Computed values

At the PBEsol+DMFT level, dititanium nitride (Pnnm, orthorhombic) (in the Zr2N lattice) shows a calculated bandgap energy of 0.0 eV.
At the HSE06 level, As1 La2 Te1 (R3m, rhombohedral) shows an average DOS within approximately ±0.2 eV of the Fermi level of 0.557 states/eV per atom and an average vF of 3.729 10⁵ m/s.
According to r2SCAN+D3(BJ), Ga1 In1 Na2 Se4 (I-4, tetragonal) has a calculated bandgap energy of 2.2 eV.
According to MS2, Ag1 O1 Se1 Y1 (P4/nmm, tetragonal) has a calculated bandgap energy of 1.4 eV.